fluorinated (001) surface of monoclinic HfO2 with a bridging F coverage of 7.6 nm⁻², surface O atom (bonded to 2 Hf, and to Cl of the adsorbate; 0.2 Å below the adsorbate-free surface's top heavy atom) beside reacted ClF3 (split into ClF2 (on O) and F (on Hf)), coverage 0.95 per nm² by r2SCAN ΔSCF on r2SCAN+rVV10 geometries (remark: its lab check passed, but had no case like this; one of several forms of this termination; the surface is metastable, as it has a lower form; other products may be lower) → core-level O 1s binding energy (from the vacuum level of the adsorbate-free surface, calibrated to one measured line) 537.01 eV, core-level O 1s binding-energy shift (relative to the substrate's own line) 0.58 eV, initial-state part of the O 1s shift (relative to the substrate's own line) 0.53 eV, final-state (screening) part of the O 1s shift (relative to the substrate's own line) 0.05 eV
hydroxylated α-cristobalite SiO2(101) (single silanols, 4.9 OH/nm²), surface O atom (bonded to Si, and to Al of the adsorbate; 0.3 Å below the adsorbate-free surface's top heavy atom) beside the adsorbed product of the step O-AlEt2* + O3 → O-AlEt(OOOEt)* (earlier: AlEt3 monomer binds at O-H and loses Et as C2H6), coverage 0.61 per nm² by r2SCAN ΔSCF on r2SCAN+rVV10 geometries (remark: its lab check passed, but had no case like this; the product may have lower forms) → core-level O 1s binding energy (from the vacuum level of the adsorbate-free surface, calibrated to one measured line) 536.71 eV, core-level O 1s binding-energy shift (relative to the substrate's own line) -1.26 eV, initial-state part of the O 1s shift (relative to the substrate's own line) -1.12 eV, final-state (screening) part of the O 1s shift (relative to the substrate's own line) -0.14 eV